hexagonal Pd6AlBBi (P-6), neutral Pd vacancy (8-fold site), simulation box of 27 atoms by DFT (r2SCAN) -> largest host-atom relaxation distance 0.115 Å
wurtzite CuI, (10-10) slab, 7.4 Å slab by DFT (PBE) -> surface energy γ 0.1 J/m2
triclinic Pb3S2Se (P-1), neutral S vacancy (site 1 of 3), simulation box of 36 atoms by hybrid DFT (HSE06) -> calculated largest eigenvalue gap in the neighborhood of the Fermi level 0.489 eV, calculated HOMO-LUMO energy gap ΔEHL 0.489 eV
trigonal ZnSiN2 (P3m1), (11-20) slab, 4.6 Å slab by HSE06@PBE -> calculated bandgap 2.5 eV